Calculated properties

- MnGe(BO3)2 [R-3], (01-12) surface, ending in B over O: r2SCAN+U energy of occupied surface states above the valence band maximum 0.37 eV, depth of empty surface states below the conduction band minimum 0.38 eV, mean in-plane tensile surface stress 1.7 N/m
- weberite-type Gd₃NbO₇ [C222₁, orthorhombic], (011) slab, O termination above O and O: r²SCAN energy of occupied surface states above the valence band maximum 0.12 eV, mean in-plane tensile surface stress 2.6 N/m
- MgRhF6 [R-3], (0001) surface, ending in half a plane of Mg over 3 F: r²SCAN energy of occupied surface states above the valence band maximum 0.15 eV, mean in-plane tensile surface stress -0.7 N/m
- YP₅ [P2₁/m, monoclinic], (100) slab, a half-occupied layer of Y termination above 3 P: r²SCAN energy of occupied surface states above the valence band maximum 0.13 eV, mean in-plane tensile surface stress -1.8 N/m
- alpha-Na₂UO₄, (110) slab, Na termination above O: r²SCAN energy of occupied surface states above the valence band maximum 0.15 eV, depth of empty surface states below the conduction band minimum 0.16 eV, mean in-plane tensile surface stress -0.2 N/m
- tetragonal LaOF [P4/nmm, tetragonal], (100) slab, a half-occupied layer of LaOF termination above LaOF: r²SCAN energy of occupied surface states above the valence band maximum 0.13 eV, depth of empty surface states below the conduction band minimum 0.48 eV, mean in-plane tensile surface stress 1.0 N/m
- Al2SnTe [I-42d], (001) surface, ending in half a plane of Al over SnTe: r2SCAN+rVV10 energy of occupied surface states above the valence band maximum 0.24 eV, depth of empty surface states below the conduction band minimum 0.44 eV, mean in-plane tensile surface stress 0.4 N/m
- RhPS [Pca2₁, orthorhombic], (100) slab, PS termination above Rh: r²SCAN energy of occupied surface states above the valence band maximum 0.66 eV, depth of empty surface states below the conduction band minimum 0.59 eV, mean in-plane tensile surface stress 0.0 N/m
- BaLaCuS₃ [Pnma, orthorhombic], (101) slab, Cu termination above S and S: r²SCAN energy of occupied surface states above the valence band maximum 0.22 eV, mean in-plane tensile surface stress 1.1 N/m
- BaCa₂Te₃ [P-3m1, trigonal], (10-10) slab, a half-occupied layer of BaTe termination above CaTe: r2SCAN+rVV10 energy of occupied surface states above the valence band maximum 0.12 eV, mean in-plane tensile surface stress 0.1 N/m
- LaNiBi [F-43m, cubic], (100) slab, a half-occupied layer of Ni termination above LaBi: r²SCAN energy of occupied surface states above the valence band maximum 0.18 eV, depth of empty surface states below the conduction band minimum 0.18 eV, mean in-plane tensile surface stress -0.5 N/m
- Y2O2(CN2) [P63/mmc], (10-10) surface, ending in half a plane of CN2 over YO: r²SCAN energy of occupied surface states above the valence band maximum 0.47 eV, depth of empty surface states below the conduction band minimum 0.11 eV, mean in-plane tensile surface stress 1.4 N/m
- Y4Hf3O12 [P-1], (01-1) surface, ending in 2 O over O: r²SCAN energy of occupied surface states above the valence band maximum 0.60 eV, depth of empty surface states below the conduction band minimum 0.17 eV, mean in-plane tensile surface stress 2.5 N/m
- CsC2O2 [C2/m], (111) surface, ending in O over C: r²SCAN energy of occupied surface states above the valence band maximum 0.10 eV, mean in-plane tensile surface stress 0.0 N/m
- Sr₄Zn₃F₁₄ [P-62m, hexagonal], (10-10) slab, Zn termination above 2 F: r²SCAN energy of occupied surface states above the valence band maximum 0.47 eV, mean in-plane tensile surface stress -0.2 N/m
- CaCuSi4O10 [P4/ncc], (102) surface, ending in O over O and Cu: r²SCAN energy of occupied surface states above the valence band maximum 0.13 eV, depth of empty surface states below the conduction band minimum 0.73 eV, mean in-plane tensile surface stress -0.5 N/m
- Sr₂Ca₂P₂O [I4/mmm, tetragonal], (001) slab, Sr termination above P: r²SCAN energy of occupied surface states above the valence band maximum 0.14 eV, mean in-plane tensile surface stress 1.0 N/m
- beta-Ni₂As₂O₇ [C2/m, monoclinic], (111) slab, O termination above O and Ni: r2SCAN+U energy of occupied surface states above the valence band maximum 0.24 eV, depth of empty surface states below the conduction band minimum 0.12 eV, mean in-plane tensile surface stress 1.1 N/m
- BaSbF5 [Pbcm], (100) surface, ending in 2 F over Sb: r²SCAN energy of occupied surface states above the valence band maximum 0.11 eV, mean in-plane tensile surface stress 0.3 N/m
- Sr₂P₆O₁₇ [P2₁, monoclinic], (001) slab, O termination above PO₃ (out of PO₄), a half-occupied layer of P, O (out of PO₄) and Sr: r²SCAN energy of occupied surface states above the valence band maximum 1.24 eV, depth of empty surface states below the conduction band minimum 0.41 eV, mean in-plane tensile surface stress -0.4 N/m
- Y₃CuSnS₇ [P6₃, hexagonal], (10-10) slab, a half-occupied layer of Cu termination above S: r²SCAN energy of occupied surface states above the valence band maximum 0.24 eV, mean in-plane tensile surface stress -0.2 N/m
- FeGaF₆ [R-3, rhombohedral], (11-20) slab, 2 F termination above F: r2SCAN+U energy of occupied surface states above the valence band maximum 1.16 eV, mean in-plane tensile surface stress -0.2 N/m
- BaSb2B4O12 [C2/c], (10-1) surface, ending in half a plane of O over half a plane of O, B, half a plane of O, O, O, half a plane of O and B: r²SCAN energy of occupied surface states above the valence band maximum 1.09 eV, depth of empty surface states below the conduction band minimum 0.30 eV, mean in-plane tensile surface stress 2.5 N/m
- CaPdTeO6 [P-31c], (0001) surface, ending in half a plane of Ca over 3 O: r²SCAN energy of occupied surface states above the valence band maximum 0.17 eV, mean in-plane tensile surface stress -1.3 N/m
- NiFeO(PO₄) [Pnma, orthorhombic], (100) slab, O termination above FeO₂P: r2SCAN+U energy of occupied surface states above the valence band maximum 0.71 eV, depth of empty surface states below the conduction band minimum 0.49 eV, mean in-plane tensile surface stress 0.4 N/m
- BiSbS₃ [Pnma, orthorhombic], (101) slab, S termination above S: r2SCAN+rVV10 energy of occupied surface states above the valence band maximum 0.24 eV, mean in-plane tensile surface stress 0.1 N/m
- Ba₃Si₆O₁₂N₂ [P-3, trigonal], (0001) slab, a half-occupied layer of Ba termination above Ba and 3 O: r²SCAN energy of occupied surface states above the valence band maximum 0.10 eV, mean in-plane tensile surface stress 0.7 N/m
- Sr₂NF [Fd-3m, cubic], (210) slab, Sr termination above Sr₂N₂F₂: r²SCAN energy of occupied surface states above the valence band maximum 0.12 eV, depth of empty surface states below the conduction band minimum 0.67 eV, mean in-plane tensile surface stress 0.0 N/m
- GaAsO₄ [C222₁, orthorhombic], (001) slab, a half-occupied layer of Ga termination above O: r²SCAN energy of occupied surface states above the valence band maximum 0.63 eV, mean in-plane tensile surface stress -1.2 N/m
- MgMn(CO₃)₂ [R-3, rhombohedral], (10-14) slab, O termination above O and MgMnC₂O₂: r2SCAN+U energy of occupied surface states above the valence band maximum 0.22 eV, mean in-plane tensile surface stress 1.4 N/m
- 6H-perovskite Ba₃CaSb₂O₉, (001) slab, a half-occupied layer of BaO termination above O and Sb: r²SCAN energy of occupied surface states above the valence band maximum 0.81 eV, depth of empty surface states below the conduction band minimum 0.54 eV, mean in-plane tensile surface stress 0.0 N/m
- rhombohedral BiFeO3 [R3c], (11-20) surface, ending in O over O and O: r2SCAN+U energy of occupied surface states above the valence band maximum 0.41 eV, mean in-plane tensile surface stress 0.8 N/m